Simulation summary

CsSb4O6Cl (space group P6/mmm) | vdW-DF3-opt2 | atomic volume 23.1 A^3/atom
BaPtCu(10-12) (space group P63/mmc) | DFT (r2SCAN) | vacuum work function 3.02 eV
Zn2ZrON2 (space group R3m) | HSE06+D3 | magnetic moment 0.00 μ_B/atom
BaLa3Sb2(001) (space group P4/nmm) | DFT-PBE | specific surface energy 0.22 J/m²